Calculated properties

crystal & theory & WF [eV] \\
\hline
hexagonal MnSb(112̄0) & r²SCAN & 4.53 \\